- MoTa7PdLa7O32 (No. 1): r²SCAN density 7.53 g/cm³, energy above competing phases 46 meV/atom, cohesive energy 7.07 eV/atom
- MoVTiN3 (No. 11), (12-2) surface: r²SCAN surface energy 2.58 J/m²
- BiNa3Se4 (No. 217): r2SCAN+rVV10 volume 25.9 Å³ per atom
- Al2CaTe3S (No. 160): r²SCAN formation energy -1.08 eV per atom
- BaTeO2F4 (No. 1): r²SCAN formation energy -2.50 eV per atom
- TeO2 (Pnma): r²SCAN density 6.00 g/cm³, energy above competing phases 36 meV/atom, cohesive energy 3.67 eV/atom; vs experiment: TeO2 (P41212): cohesive energy 3.57 eV per atom (heats of formation); TeO2 (tetragonal, P41212): density 5.99 g/cm³ (298 K, X-ray density)
- In7Li3P8 (No. 119), (100) surface: r2SCAN+rVV10 surface energy 0.77 J/m²
- BeZnMgTe3 (No. 9): r2SCAN+rVV10 volume 27.6 Å³ per atom
- TaO(AsO4) (Pnma): HSE06 calculated band gap 4.76 eV
- W5Mg3Na2N10 (No. 160), (0001) surface: the study of adsorption in HSE06 (starting from r2SCAN's structures) adsorption energy of Cl by HSE06 -1.40 eV
- Sn3ZnAg7GdTe4Se8 (No. 1): r2SCAN+rVV10 shear modulus 11 GPa, Young's modulus 30 GPa
- TlGeCl3 (P21/m): r2SCAN+rVV10 density 4.56 g/cm³, energy above competing phases -30 meV/atom, cohesive energy 3.17 eV/atom
- InClF2 (No. 2): r2SCAN+rVV10 calculated band gap 4.11 eV
- reidite-type hafnium silicate: HSEsol calculated least direct gap 6.88 eV, calculated band gap with spin-orbit coupling 6.71 eV, density 7.89 g/cm³, energy above competing phases 58 meV/atom; vs experiment: density 7.76 g/cm³ (scheelite type); HfSiO4 (amorphous): band gap 6.0 eV
- Ti12Zn8N9 (No. 2), (001) surface: r²SCAN (remark: on (001), next to Zn) barrier to splitting gaseous H2 in r2SCAN 1.49 eV, energy of H2's fragments side by side in r2SCAN 0.85 eV, transition-state energy for splitting H2 in r2SCAN 1.49 eV
- HgBe4Ta2Hf10Si8Te4 (No. 65): r2SCAN+rVV10 volume 19.0 Å³ per atom